Formula & Symmetry & Theory & Result \\
\hline
VNi$_{6}$ & R$\bar{3}$m & r2SCAN meta-GGA & volume-normalised absorption cross-section of a small spherical particle in water over 400–700 nm 12 μm²/μm³; volume-normalised absorption cross-section of a small spherical particle in water over 700–1350 nm 2.5 μm²/μm³ \\
La$_{2}$Pd$_{2}$O$_{5}$ & P4$_{2}$/m & r2SCAN meta-GGA & VB1–VB2 splitting 0.00 eV \\
Ac$_{3}$WO$_{7}$ & Cmcm & r²SCAN+U & electric field gradient V$_{zz}$ at W -22.7 ×10²¹ V/m²; EFG asymmetry (W) 0.40 \\
RbCeAgSe$_{3}$ & Cmcm & r²SCAN+rVV10 & m$_{h}$* along a 0.60 m_0; c-axis hole effective mass 2.2 m_0; hole effective mass along b 21 m_0 \\